r²SCAN+rVV10 gives the rock-salt MgO(100)/brownmillerite Ba2In2O5(100) interface a minimum interfacial distance of 1.96 Å.

r²SCAN+rVV10 predicts that the antifluorite Li2O(111)/cubic Si(100) interface has a minimum interfacial distance of 1.71 Å and an interfacial dipole of -3.96 eV.